## Fe2BiAlO6 (R3, No. 146), +3% uniaxial strain along [0001]
RPBE results
maximum atom-resolved spin moment: 3.655 Bohr magnetons

## Co4BaAs6 (C2/c, No. 15)
GGA-PBE results
magnetic moment: 0.00 μB/atom

## ZrSi (Fm-3m)
rSCAN results
remark: doubtful: it includes the strain energy of another functional's geometry
ΔHf: -0.78 eV/atom
expt.: ZrSi (orthorhombic): formation enthalpy = -35.4 kcal/mol

## ordered Ba0.5Sr0.5O (R-3m, No. 166), -4.5% biaxial strain in the (0001) plane
GGA-PBE results
remark: doubtful
directional harmonic mean hole mass ⟨1/mh*⟩⁻¹: 1.051 m0

## hexagonal La2O2S (P-3m1)
GW (G₀W₀@PBE) results
theoretical band gap: 4.58 eV

## Sn3SSe5 (R3, No. 146)
PBE+D3 results
me*: 0.28 m0

## Cu (Fm-3m, No. 225)
optB88-vdW results
density of electronic states g(E) within roughly 0.2 eV on either side of the Fermi level: 0.303 states/eV per atom
Fermi velocity averaged over the Fermi surface: 11.03 10⁵ m/s

## MoNbSe2Te2, 2D sheet
GGA-PBE results
remark: doubtful
workfunction: 4.87 eV